{"compound": "Sn_Ga defect near the interface between amorphous HfO₂ and the amorphous InGa₃Zn₂O₈ beneath it", "system": "z = 1.4 Å into amorphous InGa₃Zn₂O₈, with z = 0 at interface 1", "method": "DFT-HSE06", "remark": "one site in one model; shallow levels aren't counted; includes a wider rearrangement of the stack", "q for E_VBM ≤ EF ≤ E_CBM in a-InGa₃Zn₂O₈ [e]": 1}